Simulation summary

According to revPBE, the (0001) surface of corundum-type Ti2O3 [R-3c] (9.3 Å film) has a work function of 2.94 eV. Measurements on Ti2O3 (R-3c) find a work function of 3.9 eV (single crystal, (10-12) face, UHV cleaved).
According to GGA-PBEsol, a (311)-oriented surface of rhodium (Rh) (film 9.1 angstroms in thickness) has a work function of 4.94 eV. In experiments on Rh (fcc, Fm-3m), the work function is 4.8 eV (photoelectric).
At the RPBE level, a sheet of HfSTe shows a work function of 4.82 eV.
At the r²SCAN+rVV10 level, the (100) surface of IrPtGe2 [Pmn21] (7.4 Å film) shows a work function of 4.87 eV.